Calculations on Cs3Rb5S4 in Pm with DFT-PBEsol yield an effective mass of electrons of 0.30 m0.